At the PBEsol level, triclinic K3NaAg2SbBi (P1) shows a me* of 0.32 m_0.
According to HSE06, monoclinic Ta3NbO10 (tantalum niobium oxide) (Cm) (under 4 GPa) (remark: doubtful) has a me* of 0.45 m_0.
According to WC, α-tungsten trioxide (P4/ncc) (ε = +1.5% along [001], all other strain components zero) has a me* of 0.24 m_0. When unstrained WO3 (P21/c) is measured, the electron mass is 0.9 m_e (298 K, approximate value).
According to PBEsol+D3(BJ), tetragonal germanium disulfide (GeS2) (I-42d) ((100) biaxial strain, ε = +1%) has a me* of 0.59 m_0.
At the SCC-DFTB+LJ (tight binding) level, monoclinic C24H28N2O4 (C2/c) (under 1 GPa) shows a me* of 4.11 m_0.
At the r²SCAN level, monoclinic Sc3AsS3 (Cm) (remark: doubtful) shows a me* of 2.95 m_0.
At the SOGGA level, K2HgSiTe4 (P4/nbm) (P-42m order with 100% unlike pairs) (remark: doubtful) shows a me* of 0.38 m_0.
At the LDA level, 4H-germanium carbide (P63mc) (-1.5% strain applied along the [0001] axis) (remark: doubtful: the result may have an error that comes from the set-up or the analysis) shows a me* of 0.38 m_0.
At the rev-vdW-DF2 level, monoclinic CaAu2GeS2Se2 (C2) ((100) biaxial strain, ε = -2.4%) shows a me* of 0.30 m_0.
At the r2SCAN+D3(BJ) level, triclinic C6H6In2F2O4 (P-1) shows a me* of 0.96 m_0.
According to r²SCAN, orthorhombic HgBe4S3Se2 (Imm2) has a me* of 0.41 m_0.
According to LDA, hexagonal GaBN2 (P-6m2) has a me* of 0.53 m_0.